4-layer stack of BN in Ab Bc Ab Bc stacking, sites lettered from the bottom, anions in capitals, in an applied vertical field D/ε0, positive upward, atoms held fixed
functional: LDA
remark: not checked against measurements
calculated band gap Eg under a 2 V/nm external electric field: 3.901 eV

AbA BcB-stacked parallel heterobilayer of MoSe2 atop WSe2, sites lettered from the bottom, anions in capitals, strained to a common lattice, in an applied vertical field D/ε0, positive upward, atoms held fixed
functional: rev-vdW-DF2
remark: not checked against measurements
calculated band gap Eg under a 2 V/nm external electric field: 1.266 eV